Computed values

At the r2SCAN+rVV10 level, Ac₂OsO₆ [P2₁/c] shows an incompressibility of 79 GPa.